DFT results

With harmonic transition-state theory on optB88-vdW//rev-vdW-DF2, we obtain for the reaction Al(CH2CHCH2)(N(CH3)2)2* → Al(N(CH3)2)2* + CH2CHCH2* on Al/Rh-terminated RhAl(110) (remark: the same calculation in rev-vdW-DF2 missed its lab check on barriers) a log10 of the forward rate constant in s⁻¹ (200 °C) of 5.2, a log10 of the forward rate constant in s⁻¹ (300 °C) of 6.7, a log10 of the forward rate constant in s⁻¹ (400 °C) of 7.7, a log10 of the backward rate constant in s⁻¹ (300 °C, per site at unit coverages) of 3.6 and a log10 of the reaction probability per collision from the gas (300 °C) of 0.0. Calculations on interfacial N in the Ir(111)/Si3N4(0001) coincidence interface (beta polymorph of Si3N4) (one solute atom per 1.60 nm², matched at 25:3 surface cells, rotated by 30°, Si3N4 strained by 3.2% and 3.2%) with r²SCAN (remark: this method missed its lab check; an idealized interface, with no sites tried inside the Si3N4; includes a transfer of charge that parted faces wouldn't have) yield a Rice-Wang change in the work of separation per solute atom (negative if embrittling) (solute on the Si3N4 fracture surface) of 1.22 eV and a change in the work of separation per area (solute on the Si3N4 fracture surface) of 0.12 J/m². With rev-vdW-DF2//r2SCAN+rVV10, we obtain for an inhibitor layer of pyridine (bound by pyridine → pyridine*) on amorphous Al2O3 with 7.2×10¹⁴ OH/cm² (1.11 nm² cell) (remark: r2SCAN+rVV10 missed its lab check on layers' densities and losses; one more molecule would fit; one patch of a glass that a learned potential made; the slab has a lower form) a saturation coverage (until sites run out or further molecules gain over 0.5 eV less than the first) of 0.9 molecules per nm². Calculations on a free-standing 0.64 nm thick (100) film of TiN in Fm-3m (3 atomic layers, 300 K, current along [001]) with PBEsol on rescaled r2SCAN geometries (remark: not checked against measurements) yield a ballistic conductance per width (Fermi level shifted by -0.2 eV) of 8.91 G₀/nm, a ballistic conductance per width (Fermi level shifted by -0.1 eV) of 8.98 G₀/nm, a ballistic conductance per width (Fermi level shifted by +0.1 eV) of 8.97 G₀/nm and a ballistic conductance per width (Fermi level shifted by +0.2 eV) of 9.14 G₀/nm. With r²SCAN, we obtain for the defect pair of titanium and off-center sulfur, each replacing one aluminum atom, in aluminum in Fm-3m (108-site supercell, 4.44 Å apart, on lattice sites 4.88 Å apart, sharing 2 host neighbours, S beside 5 Al) (remark: this method missed its lab check on indium's pairs in Cu and Ag; may include binding to the vacancy beside S; the interaction reaches far, so further shells and periodic images may matter) a binding energy (positive if they attract) of 0.152 eV. Calculations on the Ga_Si–V_Si complex in silicon (charge 0, spin 1/2, about Cs symmetry, nucleus: Si with 4 Si at 2.35 to 2.37 Å, 5.95 Å from the atom with the most spin, mean of 2 alike) with PBEsol on HSE06 geometries (remark: the isotropic part lacks core polarization) yield an isotropic ²⁹Si hyperfine coupling a of -13.9 MHz and an axial ²⁹Si hyperfine coupling b (A∥ = a + 2b) of -3.33 MHz. With r2SCAN ΔSCF, we obtain for Al on Ga's site next to interstitial O in InGaZnO4 in P2/m (Ga and Zn ordered in rows, charge +2, atom: Zn with 5 O at 1.94 to 2.29 Å, 2.8 Å from the defect) (remark: such values missed their lab check, which had only other elements) a core-level Zn 2p binding-energy shift (relative to the perfect crystal) of 1.06 eV, an initial-state part of the Zn 2p shift (relative to the perfect crystal) of 1.07 eV and a final-state (screening) part of the Zn 2p shift (relative to the perfect crystal) of -0.01 eV. Calculations on the reaction N-H* + MoF6 → N-MoF5* + HF on amorphous Si2N2O with 1.7 NH2, 3.4 OH and 3.4 NH per nm² (1.18 nm² cell) with rev-vdW-DF2//r2SCAN+rVV10 (remark: not checked against measurements; its edge-sharing tetrahedra may be unusually reactive; one patch of a glass that a learned potential made; other bonds change too; the adsorbed by-product has given its proton to another atom; the slab has a lower form) yield a reaction energy (from the separated reactants to the adsorbed products) of -0.92 eV and a desorption energy of the gaseous product of 1.00 eV. With GGA-PBEsol, we obtain for GeRh2 in Pnma (r2SCAN structure, axes b < a < c) a product ρλ of resistivity and mean free path (constant mean free path, along a) of 14.7 ×10⁻¹⁶ Ω m², a product ρλ of resistivity and mean free path (constant mean free path, along b) of 15.7 ×10⁻¹⁶ Ω m², a product ρλ of resistivity and mean free path (constant mean free path, along c) of 12.4 ×10⁻¹⁶ Ω m² and a product ρλ of resistivity and mean free path (constant mean free path, from the conductivity's mean over directions) of 14.1 ×10⁻¹⁶ Ω m². With r2SCAN ΔSCF on r2SCAN+rVV10 geometries, we obtain for a C atom (in C5MoO5; bonded to O, and to O and Ir of the surface) of reacted Mo(CO)6 (split into C5MoO5 (on Ir and O) and CO (on Ir)) on Ir(111)-(2×2)-O (θ = 1/4, fcc sites) (coverage 0.98 per nm²) (remark: not checked against measurements; other products may be lower) a core-level C 1s binding-energy shift (relative to C bonded to O and Mo in gaseous hexacarbonylmolybdenum, after adding the adsorbate-free surface's work function) of -0.97 eV, an initial-state part of the C 1s shift (relative to C bonded to O and Mo in gaseous hexacarbonylmolybdenum, after adding the adsorbate-free surface's work function) of 1.51 eV and a final-state (screening) part of the C 1s shift (relative to C bonded to O and Mo in gaseous hexacarbonylmolybdenum, after adding the adsorbate-free surface's work function) of -2.48 eV. Calculations on an anti-aligned PtS2 bilayer in the AbC AcB registry (under a vertical pressure of 1 GPa, sites lettered from the bottom, anions in capitals) with rev-vdW-DF2 (remark: not checked against measurements) yield an electrostatic potential step (vacuum above minus below) of 123.4 mV, an interlayer shear mode of rigid layers of 23.4 cm-1, an interlayer breathing mode of rigid layers of 36.8 cm-1 and a mean electrostatic potential at the upper layer's atoms minus the lower's of 113.8 mV. With r²SCAN, we obtain for Al-terminated C15 Al2Y(100) with a flat, clean surface (primitive surface cell) a relaxation of the top interlayer spacing (negative if it contracts) of -16.6 %. With CCSD(T)//ωB97X-D3(BJ), we obtain for the gas-phase dissociative electron attachment e⁻ + Hdmap → (CH3)2NCH2CHCH3⁻ + OH (parent molecule: 1-dimethylamino-2-propanol) (remark: not checked against measurements) a thermochemical threshold energy at 0 K of 4.02 eV. With RPBE on rescaled r2SCAN geometries, we obtain for titanium trialuminide in I4/mmm (D022 structure) (remark: not checked against measurements) a bulk ballistic conductance per area at 300 K (along [010]) of 0.537 ×10¹⁵ S/m². With transition-state theory on rev-vdW-DF2//r2SCAN+rVV10, we obtain for the reaction SbH3(g) → SbH2* + H* (dissociative adsorption; SbH2 goes to the Si atom and H to the Ge atom) at the two atoms of one dimer (bare Si and bare Ge) on 2×1-reconstructed clean Si(001) (2.36 nm² cell) (remark: r2SCAN+rVV10 missed its lab check on barriers; a lower path may exist) a log10 of the rate of crossing the barrier in s⁻¹ (from the gas at 1 Torr, per free site, 400 °C) of 3.7, a log10 of the rate of crossing the barrier in s⁻¹ (from the gas at 1 Torr, per free site, 600 °C) of 3.4, a log10 of the rate of crossing the barrier in s⁻¹ (from the gas at 1 Torr, per free site, 800 °C) of 3.3, a log10 of the rate of crossing the barrier in s⁻¹ (from the gas at 1 Torr, per free site, 1000 °C) of 3.2, a log10 of the rate constant of crossing the barrier in s⁻¹ (from the adsorbed state, 400 °C) of 8.1 and a log10 of the rate constant of crossing the barrier in s⁻¹ (from the adsorbed state, 600 °C) of 9.1. With GGA-PBEsol, we obtain for platinum in Fm-3m (in tension along [110], other stresses relaxed) (remark: sensitive to the electronic smearing) a true tensile stress (at 7.5% tensile strain) of 1.52 GPa. With B2GP-PLYP-D3(BJ)//ωB97X-D3(BJ), we obtain for the formation of the TeI3⁺/I⁻ ion pair in electron collisions with free TeI4 molecules (remark: not checked against measurements) a thermochemical threshold energy at 0 K of 5.47 eV. With HISS, we obtain for interstitial O in amorphous In-Ga-Zn oxide (In:Ga:Zn = 3:2:1) (at a site where it rests at charge 0 as a peroxide ion, with O bonded to Ga at 1.89 Å, Ga at 2.06 Å, and O bonded to Ga at 2.08 Å, In at 2.15 Å, In at 2.34 Å, Fermi level at the conduction band minimum, against ½O2) (remark: a learned potential made the glass; not checked against measurements, and a related check on crystals missed; one site in one model) a formation energy (charge 0) of 0.86 eV and a formation energy (charge -2) of -1.40 eV. With CCSD(T)//ωB97X-D3(BJ), we obtain for gaseous SiMe3(O2CH) (name: (formato)trimethylsilane) (remark: not checked against measurements; the ion is at best metastable) an adiabatic electron affinity of -0.87 eV and an anion vertical detachment energy of 1.28 eV. Calculations on the transition state for inward diffusion of B at NiSi(111) with mixed Ni/Si termination (axes b < a < c, 1.3 B atoms/nm², between its most stable site up to 2.15 Å deep and that 2.15 to 4.3 Å deep) with rev-vdW-DF2 (remark: the saddle leads to a state with a displaced host atom) yield a height of B above the clean surface's top atoms of -2.42 Å, a distance from B to the nearest Si of 1.99 Å, a distance from B to the nearest Ni of 2.01 Å and a Bader charge of B of -0.96 e. Calculations on an N atom (bonded to 2 C, and to Si of the surface) of intact adsorbed pyridine on amorphous Si3N4 with NH2 and NH surface densities of 4.3 and 4.3 nm⁻², respectively (coverage 0.86 per nm²) with HSE06 ΔSCF on r2SCAN+rVV10 geometries (remark: its lab check passed, but had no case like this; one small patch, and a learned potential made the glass; the surface is metastable, as it has a lower form; less sure, as electrons probably drifted into a level that the hole pulls down) yield a core-level N 1s binding energy (from the vacuum level of the adsorbate-free surface, calibrated to one measured line) of 404.23 eV and a core-level N 1s binding-energy shift (relative to the substrate's own line) of 3.16 eV. With r²SCAN, we obtain for the Σ27 (552)[1-10] symmetric tilt grain boundary in CsCl-type NiAl a shortest Al-Al distance of 2.51 Å, a shortest Al-Ni distance of 2.30 Å and a shortest Ni-Ni distance of 2.37 Å. With rev-vdW-DF2, we obtain for an adlayer of WCp on Si-terminated tetragonal WSi2(112) (1.66 nm² cell) (remark: a forced packing, past saturation) a work function (4.8 per nm²) of 4.00 eV and a mean Bader charge per adsorbate (4.8 per nm²) of 0.05 e. With r2SCAN on HSE06 geometries, we obtain for O_i in polar orthorhombic hafnia in Pca21 (charge +1, spin 1/2, about C1 symmetry, nucleus: Hf with 7 O at 2.03 to 2.25 Å, 4.56 Å from the atom with the most spin) (remark: this charge is never the stable one; the electron may be partly the host's own) a net spin on the atom (in its Voronoi cell) of 0.002 electrons.